Mo_Al in α-Al2O3 (neutral defect with 3 unpaired electrons, concentration 1 × 10²⁰ cm⁻³, directionally averaged) was studied in HSE06 (partly with r2SCAN force constants) + T-matrix and Boltzmann transport (remark: the same calculation in r2SCAN missed its lab check; leaves out scattering by the defect's spin or reorientation), where its reduction of the lattice thermal conductivity at 300 K equals 21 % and its added thermal resistivity at 300 K equals 7.3 m K/kW. Within r2SCAN+rVV10, Ruddlesden-Popper Sr2TiO4 ((001) film at -3% biaxial strain, space group Cmce) (remark: not checked against measurements) is found to have a mean bond length of Sr of 2.630 Å, a shortest bond of Sr of 2.503 Å, an effective coordination number of Sr of 8.6, a largest displacement of Sr from its ideal site of 0.07 Å, a mean bond length of Ti of 1.921 Å and a shortest bond of Ti of 1.888 Å. solid Sc(C5HMe4)2(allyl) (C5HMe4 has SMILES Cc1c(C)c(C)[cH-]c1C) (molecular solid, P21/c, 4 f.u. per primitive cell) was studied in rev-vdW-DF2 (remark: this method missed its lab check on differences between like compounds; this functional's sublimation energies depend on the pseudopotentials), where its static sublimation energy (no vibrations) equals 128.8 kJ/mol, its sublimation enthalpy at 298 K (estimated as the static energy minus 2RT) equals 123.8 kJ/mol, its energy to separate the crystal into unrelaxed molecules equals 137.5 kJ/mol and its energy change of a free molecule on relaxing from its shape in the crystal equals -8.7 kJ/mol. an adlayer of atomic F on Co/Si-terminated CoSi2(110) (1.21 nm² cell) was studied in harmonic free energies on RPBE//rev-vdW-DF2 (remark: not checked against measurements; rough, and ignores reactions; a lower bound, as no denser layer was counted), where its equilibrium coverage (200 °C, under 10 Pa of F2) equals 16.5 per nm², its equilibrium coverage (300 °C, under 10 Pa of F2) equals 16.5 per nm² and its equilibrium coverage (400 °C, under 10 Pa of F2) equals 16.5 per nm². scission of SiClF2* into SiF2* and Cl* on the (011) face of IrSi terminated by Si (axes b < a < c) was studied in optB88-vdW//rev-vdW-DF2 (remark: not checked against measurements), where its reaction energy (each species adsorbed separately) equals -0.50 eV. The reaction N-AlMeCl* + NH3 → N-AlCl(NH2)* + CH4 (co-reactant's ligand exchange; following N-H* + AlMe2Cl → N-AlMeCl* + CH4; the grafted Al is bonded to one N and two NH2 of the surface) on β-Si3N4(0001) with mixed NH2 (6.0 per nm²) and NH (6.0 per nm²) termination (lateral cell area of 1.50 nm²) was studied in HSE06-D3(BJ)//r2SCAN+rVV10 (remark: r2SCAN+rVV10 missed its lab check on barriers), where its activation barrier (from the adsorbed state) equals 1.49 eV, its transition-state energy (relative to the separated reactants) equals 1.09 eV and its reverse barrier (from an intermediate) equals 2.58 eV. An O atom (bonded to 2 In and 1 Ga at 1.95 to 2.13 Å) in amorphous form of InGaZnO4 (defect-free quenched configuration #8) was studied in LAK on r2SCAN geometries (remark: such values missed their lab check; a learned potential made the glass), where its quadrupole coupling C_Q of ¹⁷O equals 2.65 MHz. Within transition-state theory on r2SCAN-D4//PBE0-D3(BJ) with Lindemann falloff, the gas-phase reaction Al(dmap)Cl2 → Al(CH3N(CH2)CH3)Cl2 + CH3CHO (dmap: 1-dimethylamino-2-propoxide) (remark: the same calculation in ωB97M-V missed its lab check on main-group rates; the saddle lies below the separated products) is found to have a log10 of the rate constant in s⁻¹ (300 °C, in 100 Pa of N2) of -8.2. the second intermediate in the aqueous oxidation of the Ge-Si bond of Ge(SiH3)(OH)2-SiH3 (a cluster model of SiGe) by H2O2 (3 further explicit waters, etchant at 1 mol/L, multistep oxidation; at this point: with the bond broken and nothing in its place) was studied in ωB97M-V/SMD//B3LYP-D4, where its intrinsic atomic orbital charge on the central Ge equals 0.39 e and its intrinsic atomic orbital charge on the leaving Si equals 1.02 e. Within RPBE, hexagonal WC (space group P-6m2) (remark: not checked against measurements) is found to have a ballistic conductance per area (across the (0001) plane) of 0.231 ×10¹⁵ S/m², a ballistic conductance per area (across the (10-10) plane) of 0.277 ×10¹⁵ S/m², a ballistic conductance per area (across the (11-20) plane) of 0.277 ×10¹⁵ S/m², a ballistic conductance per area (across the (10-11) plane) of 0.281 ×10¹⁵ S/m² and a ballistic conductance per area (mean over all planes) of 0.276 ×10¹⁵ S/m². the reaction ReBr3(g) + e⁻ → ReBr2(g) + Br⁻(g) was studied in B2GP-PLYP-D3(BJ)//ωB97X-D3(BJ) (remark: not checked against measurements), where its thermochemical threshold energy at 0 K equals -0.38 eV. Within CCSD(T)//ωB97X-D3(BJ), the gas-phase reaction e + RhH → H⁺ + Rh + 2e (remark: not checked against measurements; a ground state's spin is unsure; an atom's spin-orbit lowering may be too small) is found to have a thermochemical threshold energy at 0 K of 16.48 eV.